Simulation summary

crystal; case; method; remark; segregation energy at the most stable site, relative to the most stable site in bulk Mo (negative = bound) [eV]
scandium at the Σ11 [11̄0](332) symmetrical tilt grain boundary in body-centered cubic molybdenum; 1.07 solutes per nm² of boundary; GGA-PBEsol; the same calculation in r2SCAN missed its lab check; -0.48